Computed values

Within HSE06+SOC, Ba2Ca2OSb2 (I4/mmm) is found to have a thermopower S (undoped, a direction, 600 K) of -24 μV/K, a thermopower S (undoped, a direction, 900 K) of -36 μV/K, an intrinsic c-axis thermopower at 600 K of -396 μV/K and an intrinsic c-axis thermopower at 900 K of -313 μV/K.
Within DFT-r2SCAN, AuCrS2 (R-3m) (at 300 K) is found to have a lattice contribution to the thermal conductivity along a within one grain of size 100 nm of 12 W/m·K, an intragranular κ_lat along the b axis (grain size 100 nm) of 12 W/m·K and a lattice contribution to the thermal conductivity along c within one grain of size 100 nm of 10 W/m·K.